Computed values

We ran r²SCAN+D3(BJ)-ATM on TiZn (P4/nmm, tetragonal) (on the lattice of TiAg) and found that its D(E) averaged from about 0.2 eV below to about 0.2 eV above EF is 0.857 states/eV per atom.
We ran rSCAN on Ru3Sb2 (P-3m1, trigonal) and found that its D(E) averaged from about 0.2 eV below to about 0.2 eV above EF is 0.702 states/eV per atom.
When BAl3SbAs3 (P3m1, trigonal) is calculated with TASK, the D(E) averaged from about 0.2 eV below to about 0.2 eV above EF is 0.043 states/eV per atom.
When ZrNi4Cu (F-43m, cubic) is calculated with HSE12+SOC, the D(E) averaged from about 0.2 eV below to about 0.2 eV above EF is 0.359 states/eV per atom.